crystal; symmetry; system; theory; result; measured
Ta2NbSi6; C222; -; DFT-PBEsol; "lattice parameter along the a axis 4.765 Å; lattice parameter b 8.257 Å; c lattice constant 6.559 Å; crystal density 8.021 g cm⁻³; ⟨dNN⟩ 2.566 Å"; -
SrNi2Si4; Fddd; -; DFT-PBE; "lattice parameter along the a axis 5.057 Å; lattice parameter b 9.670 Å; c lattice constant 21.08 Å"; -
Ti2Co2GeSi; P-6; uniaxial strain ∥ [0001]: +3%; DFT (r2SCAN); "lattice parameter along the a axis 5.989 Å; c lattice constant 7.674 Å; crystal density 6.568 g cm⁻³; ⟨dNN⟩ 2.408 Å; shortest Ti–neighbor distance in the first coordination shell 2.586 Å; maximum distance from Ti to its first-shell neighbors 3.107 Å"; -
Sb4Se3Te3; C2/m; -; rev-vdW-DF2; "lattice parameter along the a axis 20.21 Å; lattice parameter b 4.186 Å; c lattice constant 7.204 Å; crystal density 6.062 g cm⁻³; ⟨dNN⟩ 2.903 Å; angle β between the conventional lattice vectors a and c 95.84 °"; -
In2PSb; P3m1; +1.5% uniaxial strain along [0001]; DFT-PBE; "lattice parameter along the a axis 4.426 Å; c lattice constant 7.438 Å; crystal density 5.030 g cm⁻³; ⟨dNN⟩ 2.672 Å; shortest Sb–neighbor distance in the first coordination shell 2.802 Å; maximum distance from Sb to its first-shell neighbors 2.898 Å"; -
Pb3ZrTi2O9; Pmm2; -; DFT (LDA); "lattice parameter along the a axis 3.938 Å; lattice parameter b 11.72 Å; c lattice constant 4.189 Å; crystal density 8.184 g cm⁻³; ⟨dNN⟩ 2.012 Å; shortest Ti–neighbor distance in the first coordination shell 1.769 Å"; -
HfZrTi2Si4; Pm; -; DFT-PBEsol; "lattice parameter along the a axis 5.119 Å; lattice parameter b 3.689 Å; c lattice constant 6.707 Å; crystal density 6.265 g cm⁻³; ⟨dNN⟩ 2.522 Å; angle β between the conventional lattice vectors a and c 91.14 °"; -
VW; I41/amd; (001) biaxial strain, ε = -1.5%; DFT-PBEsol; "lattice parameter along the a axis 6.043 Å; c lattice constant 6.218 Å; crystal density 13.73 g cm⁻³; ⟨dNN⟩ 2.642 Å; shortest W–neighbor distance in the first coordination shell 2.642 Å; maximum distance from W to its first-shell neighbors 2.642 Å"; -
WMoC; P3m1; uniaxial strain ∥ [1-100]: -3%; DFT-PBEsol; "lattice parameter along the a axis 2.966 Å; c lattice constant 4.688 Å; crystal density 13.34 g cm⁻³; ⟨dNN⟩ 2.085 Å; shortest Mo–neighbor distance in the first coordination shell 2.082 Å; maximum distance from Mo to its first-shell neighbors 2.102 Å"; -
4H-silicon carbide; -; (0001) biaxial strain, ε = +1.5%; DFT-PBEsol; "lattice parameter along the a axis 3.126 Å; c lattice constant 10.05 Å; crystal density 3.131 g cm⁻³; ⟨dNN⟩ 1.896 Å; shortest Si–neighbor distance in the first coordination shell 1.893 Å; maximum distance from Si to its first-shell neighbors 1.908 Å"; unstrained SiC (4H, P63mc): a = 3.073, c = 10.115 Å, density 3.2 g/cm³
V4CN3; P3m1; uniaxial strain ∥ [11-20]: -0.75%; DFT (r2SCAN); "lattice parameter along the a axis 3.041 Å; c lattice constant 10.83 Å; crystal density 4.961 g cm⁻³; ⟨dNN⟩ 1.884 Å; shortest N–neighbor distance in the first coordination shell 1.862 Å; maximum distance from N to its first-shell neighbors 1.944 Å"; -
W3Mo5N8; P-6m2; -; DFT (r2SCAN); "lattice parameter along the a axis 2.847 Å; c lattice constant 22.99 Å; crystal density 11.77 g cm⁻³; ⟨dNN⟩ 2.159 Å; shortest W–neighbor distance in the first coordination shell 2.139 Å; maximum distance from W to its first-shell neighbors 2.260 Å"; -